Simulation summary

We ran PBE+D3(BJ) on Zn2PCl (P3m1, no. 156) and found that its formation energy per atom is -0.43 eV per atom.